Simulation summary

| compound | symmetry | system | functional | remark | result |
|---|---|---|---|---|---|
| Au5Cu3Ni | Fmm2 | - | DFT-PBEsol | - | formation energy -0.01 eV/atom |
| ZrTaCo4 | #216 | - | DFT (r2SCAN) | doubtful | formation energy -0.14 eV/atom |
| Ti2CF2 | - | neutral fluorine vacancy in a sheet, 45-atom cell, from the pure elements | DFT-PBEsol | - | formation energy 5.43 eV |
| TiPd2 | #139 | tungsten incorporated on the palladium sublattice, 1 in 18 | SG4 | - | substitution energy 2.27 eV |
| titanium dibromide | #12 | freestanding sheet, 4 layers | TASK | - | ionization potential 4.30 eV |
| Ti3RhCo8 | #10 | - | PBEsol+SOC | - | magnetic moment 0.64 μB/atom |
| TaS2 | R-3m | Mo substituting for Ta, 1 in 8 | rev-vdW-DF2 | - | density of states within about 0.4 eV of the Fermi level 0.488 states/eV per atom |
| MgZn5S5Te | P3m1 | I substituting for S (site 5 of 5), 1 in 15 | hybrid DFT (HSE06) | - | theoretical widest gap near the Fermi level 0.879 eV; theoretical gap between filled and empty levels 0.000 eV |